{"formula": "SiSn", "sg": "Pm-3m", "xc": "MACE-MPA-0 (machine-learned potential)", "energy per atom referenced to the C222 structure [meV per atom]": 162.4}
{"formula": "SnPbCd2Zn4Te8", "sg": "Pm, monoclinic", "case": "under biaxial strain of -1.2% in the (010) plane", "xc": "r2SCAN", "cell length a [Å]": 8.752, "b-axis length [Å]": 4.486, "c-axis lattice parameter [Å]": 13.28, "volumetric mass density [g/cm3]": 5.902, "average nearest-neighbour interatomic distance [Å]": 2.711, "smallest first-neighbour distance of tellurium [Å]": 2.626}